C16H8N2 (P-1), at 2 GPa by HSE06+D3 -> computed smallest direct gap 2.036 eV, hole mass (harmonic mean over directions) 2.148 m_e
tetragonal MnKAs (P4/nmm), under an applied pressure of 4.5 GPa by BLYP -> net magnetic moment 0.77 μB/atom
delafossite AgAlO2 (R-3m), +1.5% uniaxial strain along [11-20], other dimensions held by HSE06+BSE -> median energy of the optical transitions 5.285 eV
tetragonal Ga$_3$ZnAu$_2$ (P4$_2$/mcm) by PBEsol+D3(BJ) -> density of states within about 0.4 eV of the Fermi level 0.349 states/eV per atom